1. tetragonal CaF11Pd2 in I4/mcm: r2SCAN meta-GGA plasma frequency 0.76 eV, rms Fermi velocity 0.64 ×10⁵ m/s, resistivity times mean free path 60.0 ×10⁻¹⁶ Ω m², lowest plasma frequency 0.48 eV, highest plasma frequency 0.86 eV, resistivity times mean free path along best axis 47.8 ×10⁻¹⁶ Ω m²
2. trigonal HgO6TeTi in P-31c: r2SCAN meta-GGA calculated least direct gap 2.22 eV, calculated band gap with spin-orbit coupling 1.87 eV